Calculated properties

An N atom (in C2H6N; bonded to 2 C, and to Si of the surface) of reacted Sn(NMe2)4 (split into C6H18N3Sn (on Si) and C2H6N (on Si)) on Si(100)-(2×1), with one H on each dimer atom (coverage 0.85 per nm²) was studied in HSE06 ΔSCF on r²SCAN+rVV10 geometries (remark: its lab check passed, but had no case like this; other products may be lower), where its N 1s core ionization energy (relative to the vacuum level of the surface with no adsorbate, calibrated using one experimental peak) equals 402.79 eV.
Within PBEsol ΔSCF on r²SCAN+rVV10 geometries, a surface N atom (bonded to 2 H and Si, and to Hf of the adsorbate; 0.2 Å above the adsorbate-free surface's top heavy atom) beside the adsorbed product of the step N-H* + Hf(NEt2)4 → N-Hf(NEt2)3* + HNEt2 on β-Si3N4(0001) with 6.0 NH2 and 6.0 NH per nm² (coverage 0.67 per nm²) (remark: its lab check passed, but had no case like this; the product may have lower forms) is found to have a N 1s core ionization energy (relative to the vacuum level of the surface with no adsorbate, calibrated using one experimental peak) of 402.47 eV and a N 1s chemical shift referenced to the substrate's own N 1s line of 1.92 eV.
An N atom (in C12H33HfN4; bonded to 2 C and Hf, and to Zr of the surface) of reacted Hf(NEtMe)4 (turned into C12H33HfN4 (with H from the slab, on O and Zr)) on OH-terminated m-ZrO2(-111) (4.5 bridging OH nm⁻²) (0.75 nm⁻² coverage) was studied in PBEsol ΔSCF on r²SCAN+rVV10 geometries (remark: its lab check passed, but had no case like this; other products may be lower), where its N 1s core ionization energy (relative to the vacuum level of the surface with no adsorbate, calibrated using one experimental peak) equals 402.68 eV.
An N atom (bonded to N and 2 C, and to Cu of the surface) of intact adsorbed Me2NNH2 on pristine copper (111) substrate (1.14 nm⁻² coverage) was studied in RPBE ΔSCF on r²SCAN+rVV10 geometries (remark: its lab check passed, but had no case like this; the hole is probably overscreened in this small cell), where its N 1s core-level binding energy relative to E_F (calibrated against one experimental peak) equals 401.10 eV.
An N atom (in C4H13N2Si; bonded to 2 C and Si; one of 2 alike) of reacted SiH(NMe2)3 (split into C4H13N2Si (on O) and C2H6N (on Si)) on dehydrated amorphous SiO2 surface exposing strained silicon atoms and bearing 1.4 free OH groups per square nanometer (0.69 nm⁻² coverage) was studied in r²SCAN ΔSCF on r²SCAN+rVV10 geometries (remark: its lab check passed, but had no case like this; one small patch, and a learned potential made the glass; the surface is metastable, as it has a lower form; other products may be lower), where its N 1s core ionization energy (relative to the vacuum level of the surface with no adsorbate, calibrated using one experimental peak) equals 404.14 eV.
Within HSE06 ΔSCF on r²SCAN+rVV10 geometries, an N atom (in C10H31N5Ta; bonded to 2 C and Ta, and to Ga of the surface) of reacted Ta(NMe2)5 (turned into C10H31N5Ta (with H from the slab, on Ga and O)) on amorphous InGaZnO4 with 6.9 OH per nm² (coverage 0.86 per nm²) (remark: its lab check passed, but had no case like this; one small patch, and a learned potential made the glass; the surface is metastable, as it has a lower form; other products may be lower) is found to have a N 1s core ionization energy (relative to the vacuum level of the surface with no adsorbate, calibrated using one experimental peak) of 403.54 eV.
Within PBEsol ΔSCF on r²SCAN+rVV10 geometries, an N atom (in C6H6N; bonded to H and C, and to Ga of the surface) of the adsorbed product of the step OH* + aniline → NHPh* + H2O on hydroxylated β-Ga2O3(010), with 5.8 terminal OH and 5.8 bridging OH per nm² (coverage 0.73 per nm²) (remark: its lab check passed, but had no case like this; the product may have lower forms) is found to have a N 1s core ionization energy (relative to the vacuum level of the surface with no adsorbate, calibrated using one experimental peak) of 402.44 eV.
Within PBEsol ΔSCF on r²SCAN+rVV10 geometries, an N atom (in N2; bonded to N) of reacted N2O (split into N2 (on Ir) and O (on Ir)) on pristine iridium (111) substrate (0.98 nm⁻² coverage) (remark: other products may be lower) is found to have a N 1s core-level binding energy relative to E_F (calibrated against one experimental peak) of 398.93 eV.